DFT results

Calculations on a sheet of Zn2NBr (+2% biaxial strain in its plane) with DFT (PBE) yield a lowest zone-center optical phonon frequency (negative if imaginary) of 70.02 cm⁻¹. Calculations on Hf2ZrNbO8 (P-4m2) with DFT (PBEsol) yield a ρ_calc of 8.621 g/cm3, a mean NN distance of 2.057 Å, an a of 3.556 Å, a c of 10.19 Å and a ⟨d_NN⟩ (Nb site, 4-fold coordination) of 2.039 Å. With vdW-DF-cx, we obtain for GeZn2PSb (P4mm) a calculated energy gap of 0.0 eV. With DFT (PBE), we obtain for Mn3RhN (Pm-3m) (biaxial ε_∥ = +3.6%, (001) plane) (remark: doubtful) a DOS near E_F (about ±0.2 eV) of 1.522 states/eV per atom, an E_strain of 48.00 meV per atom and a ⟨σ_∥⟩ (tension positive) of 18.56 GPa. Calculations on NaSb2NbO6 (P4mm) with PBE+D3(BJ) yield an a of 3.857 Å, a c of 9.685 Å, a ρ_calc of 5.249 g/cm3 and a mean NN distance of 2.081 Å. Calculations on BaHg2As2 (I4/mmm) (-1.2% uniaxial deformation along [110]) with PET-OMAD-S (machine-learned potential) yield an E_strain of 0.454 meV per atom and a σ_uniaxial (tensile > 0) of -0.496 GPa. With HSE06@PBE, we obtain for a sheet of In4AlGaS6 (remark: doubtful) an E_vac − E_VBM of 6.9 eV. Calculations on InGa (Aem2) with r2SCAN meta-GGA yield a mean atomic volume of 24 Å3/atom.